r²SCAN run on orthorhombic NdZrCrB6 (No. 55) finished: density = 6.24 g/cm³, energy above competing phases = 3 meV/atom, states at Fermi level = 0.12 per eV per atom
r²SCAN run on cubic Zr3Ni3Sb4 (No. 220) finished: bulk modulus = 128 GPa